Relaxed structures from a DFT study of the reaction As4(g) → As4* (adsorption of a growth species) on clean InP(110)

They can include metastable forms, forms that only their symmetry keeps from distorting, and reference structures, such as a clean host or a free molecule. Many lattices were held, and may come from another functional. Learned potentials proposed many of the starting structures, and made any amorphous part.

A slab (4 As, 12 H, 30 In and 30 P atoms), relaxed in r2SCAN+rVV10 with the first 24 atoms held:
76
Lattice="12.4857 0 0 0 11.7716 0 0 0 27.5" pbc="T T F"
H 0 1.01 6
H 4.162 1.01 6
H 8.324 1.01 6
H 0 6.896 6
H 4.162 6.896 6
H 8.324 6.896 6
H 2.081 3.589 6.261
H 6.243 3.589 6.261
H 10.405 3.589 6.261
H 2.081 9.475 6.261
H 6.243 9.475 6.261
H 10.405 9.475 6.261
In 0 0 7.429
In 4.162 0 7.429
In 8.324 0 7.429
P 2.081 4.414 7.429
P 6.243 4.414 7.429
P 10.405 4.414 7.429
In 0 5.886 7.429
In 4.162 5.886 7.429
In 8.324 5.886 7.429
P 2.081 10.3 7.429
P 6.243 10.3 7.429
P 10.405 10.3 7.429
P 0 1.391 9.531
P 4.159 1.389 9.533
P 8.322 1.392 9.531
In 2.08 2.868 9.482
In 6.24 2.866 9.479
In 10.404 2.867 9.482
P 4.161 7.275 9.534
P 8.323 7.271 9.535
P 12.484 7.277 9.533
In 6.245 8.747 9.475
In 10.401 8.749 9.479
In 2.08 8.75 9.48
P 2.078 4.311 11.595
P 6.239 4.303 11.595
P 10.403 4.307 11.594
In 4.162 5.792 11.587
In 8.319 5.786 11.588
In 12.481 5.793 11.584
P 2.077 10.181 11.601
P 6.238 10.185 11.591
P 10.401 10.189 11.593
In -0.001 11.67 11.574
In 4.157 11.668 11.576
In 8.317 11.671 11.573
P 12.478 1.4 13.648
P 4.162 1.396 13.651
P 8.32 1.394 13.652
In 2.079 2.865 13.739
In 10.393 2.877 13.748
P 4.16 7.272 13.682
P 8.317 7.267 13.664
P 12.473 7.271 13.682
In 6.245 8.746 13.74
In 10.388 8.747 13.741
In 6.247 2.875 13.751
In 2.073 8.742 13.756
In 4.166 5.367 15.334
In 12.475 5.364 15.332
In 0.004 11.291 15.31
In 4.141 11.285 15.312
In 8.316 11.288 15.316
In 8.318 5.5 15.476
P 2.078 4.131 15.971
P 6.246 4.126 15.975
P 10.392 4.128 15.973
P 2.071 10.036 15.978
P 6.23 10.051 15.958
P 10.403 10.053 15.959
As 7.085 7.158 17.878
As 9.572 7.16 17.882
As 8.326 8.618 19.344
As 8.327 6.188 19.731

A slab (4 As, 12 H, 30 In and 30 P atoms), relaxed in r2SCAN+rVV10 with the first 24 atoms held:
76
Lattice="12.4857 0 0 0 11.7716 0 0 0 27.5" pbc="T T F"
H 0 1.01 6
H 4.162 1.01 6
H 8.324 1.01 6
H 0 6.896 6
H 4.162 6.896 6
H 8.324 6.896 6
H 2.081 3.589 6.261
H 6.243 3.589 6.261
H 10.405 3.589 6.261
H 2.081 9.475 6.261
H 6.243 9.475 6.261
H 10.405 9.475 6.261
In 0 0 7.429
In 4.162 0 7.429
In 8.324 0 7.429
P 2.081 4.414 7.429
P 6.243 4.414 7.429
P 10.405 4.414 7.429
In 0 5.886 7.429
In 4.162 5.886 7.429
In 8.324 5.886 7.429
P 2.081 10.3 7.429
P 6.243 10.3 7.429
P 10.405 10.3 7.429
P 4.161 1.394 9.527
P 8.319 1.386 9.535
P 12.481 1.399 9.525
In 2.08 2.871 9.484
In 6.242 2.869 9.482
In 10.396 2.869 9.482
P 4.159 7.271 9.54
P 8.323 7.279 9.532
P 12.483 7.264 9.541
In 2.073 8.738 9.466
In 6.239 8.746 9.476
In 10.41 8.747 9.48
P 2.076 4.309 11.596
P 6.24 4.316 11.593
P 10.393 4.315 11.587
In 4.154 5.796 11.603
In 8.318 5.802 11.586
In 12.478 5.789 11.608
P 2.074 10.205 11.561
P 6.242 10.173 11.6
P 10.402 10.178 11.604
In 4.172 11.667 11.562
In 8.32 11.666 11.581
In 12.469 11.677 11.563
P 4.157 1.418 13.618
P 12.472 1.425 13.626
P 8.331 1.399 13.653
In 6.249 2.876 13.74
P 12.482 7.216 13.711
P 4.14 7.274 13.705
P 8.324 7.271 13.69
In 2.044 8.738 13.663
In 10.429 8.719 13.748
In 2.065 2.902 13.763
In 10.4 2.916 13.755
In 6.236 8.733 13.753
In 4.275 11.34 15.287
In 8.331 11.289 15.312
In 12.408 11.34 15.291
In 4.136 5.359 15.365
In 8.331 5.372 15.356
In 0.016 5.542 15.69
P 2.094 10.176 15.833
P 2.086 4.089 15.993
P 6.238 4.134 15.974
P 10.396 4.127 15.985
P 6.266 10.024 15.988
P 10.399 10.031 15.979
As 1.176 7.933 17.068
As 12.238 6.162 18.574
As 12.256 8.568 18.91
As 1.783 7.229 19.324

A slab (4 As, 12 H, 30 In and 30 P atoms), relaxed in r2SCAN+rVV10 with the first 24 atoms held:
76
Lattice="12.4857 0 0 0 11.7716 0 0 0 27.5" pbc="T T F"
H 0 1.01 6
H 4.162 1.01 6
H 8.324 1.01 6
H 0 6.896 6
H 4.162 6.896 6
H 8.324 6.896 6
H 2.081 3.589 6.261
H 6.243 3.589 6.261
H 10.405 3.589 6.261
H 2.081 9.475 6.261
H 6.243 9.475 6.261
H 10.405 9.475 6.261
In 0 0 7.429
In 4.162 0 7.429
In 8.324 0 7.429
P 2.081 4.414 7.429
P 6.243 4.414 7.429
P 10.405 4.414 7.429
In 0 5.886 7.429
In 4.162 5.886 7.429
In 8.324 5.886 7.429
P 2.081 10.3 7.429
P 6.243 10.3 7.429
P 10.405 10.3 7.429
P 4.163 1.394 9.528
P 8.322 1.385 9.536
P 12.483 1.397 9.527
In 2.081 2.871 9.486
In 6.245 2.868 9.48
In 10.398 2.868 9.48
P -0.001 7.266 9.54
P 4.161 7.273 9.538
P 8.325 7.28 9.532
In 2.075 8.741 9.469
In 6.242 8.746 9.474
In 10.411 8.748 9.481
P 2.079 4.309 11.598
P 6.243 4.316 11.592
P 10.396 4.316 11.585
In 4.157 5.796 11.597
In 8.321 5.802 11.586
In 12.482 5.789 11.605
P 2.078 10.202 11.569
P 6.244 10.173 11.6
P 10.406 10.179 11.605
In 4.174 11.667 11.563
In 8.323 11.664 11.581
In 12.475 11.676 11.565
P 4.159 1.418 13.62
P 12.473 1.422 13.629
P 8.332 1.397 13.652
In 6.251 2.875 13.737
In 10.401 2.913 13.749
P -0.001 7.218 13.708
P 4.145 7.274 13.701
P 8.326 7.272 13.689
In 2.05 8.738 13.68
In 2.067 2.897 13.763
In 6.24 8.736 13.754
In 10.431 8.722 13.751
In 4.263 11.341 15.295
In 8.333 11.288 15.314
In 12.414 11.335 15.295
In 4.136 5.359 15.355
In 8.328 5.372 15.354
In 0.009 5.53 15.667
P 2.092 10.167 15.854
P 2.086 4.092 15.992
P 6.236 4.134 15.973
P 10.392 4.121 15.979
P 6.264 10.03 15.985
P 10.401 10.03 15.983
As 1.119 7.905 17.113
As 12.234 6.097 18.578
As 12.278 8.478 19.036
As 1.81 7.114 19.314

A slab (4 As, 12 H, 30 In and 30 P atoms), relaxed in r2SCAN+rVV10 with the first 24 atoms held:
76
Lattice="12.4857 0 0 0 11.7716 0 0 0 27.5" pbc="T T F"
H 0 1.01 6
H 4.162 1.01 6
H 8.324 1.01 6
H 0 6.896 6
H 4.162 6.896 6
H 8.324 6.896 6
H 2.081 3.589 6.261
H 6.243 3.589 6.261
H 10.405 3.589 6.261
H 2.081 9.475 6.261
H 6.243 9.475 6.261
H 10.405 9.475 6.261
In 0 0 7.429
In 4.162 0 7.429
In 8.324 0 7.429
P 2.081 4.414 7.429
P 6.243 4.414 7.429
P 10.405 4.414 7.429
In 0 5.886 7.429
In 4.162 5.886 7.429
In 8.324 5.886 7.429
P 2.081 10.3 7.429
P 6.243 10.3 7.429
P 10.405 10.3 7.429
P 0.001 1.391 9.532
P 4.163 1.389 9.533
P 8.327 1.39 9.532
In 2.082 2.866 9.481
In 6.245 2.864 9.477
In 10.406 2.869 9.482
P 0.004 7.277 9.533
P 4.165 7.271 9.535
P 8.328 7.276 9.535
In 2.087 8.748 9.478
In 6.244 8.747 9.475
In 10.409 8.751 9.481
P 2.084 4.307 11.594
P 6.247 4.305 11.59
P 10.409 4.312 11.595
In 0.006 5.794 11.583
In 4.166 5.787 11.588
In 8.324 5.793 11.587
P 2.084 10.185 11.595
P 6.249 10.184 11.593
P 10.411 10.182 11.602
In 0.005 11.671 11.576
In 4.166 11.665 11.573
In 8.33 11.667 11.573
P 4.166 1.393 13.649
P 8.332 1.4 13.644
P 0.017 1.4 13.652
In 6.242 2.869 13.737
In 10.417 2.865 13.738
P 0.012 7.27 13.682
P 4.172 7.265 13.666
P 8.326 7.271 13.686
In 2.098 8.744 13.744
In 6.242 8.748 13.744
In 2.099 2.883 13.751
In 10.413 8.741 13.756
In 0.021 5.368 15.337
In 8.329 5.361 15.333
In 0.001 11.287 15.313
In 4.167 11.29 15.318
In 8.348 11.294 15.308
In 4.19 5.493 15.473
P 2.107 4.135 15.977
P 6.253 4.11 15.967
P 10.419 4.131 15.974
P 2.086 10.047 15.964
P 10.414 10.039 15.975
P 6.258 10.062 15.956
As 3.113 7.157 17.914
As 5.596 7.159 17.858
As 4.393 8.583 19.386
As 4.394 6.146 19.717
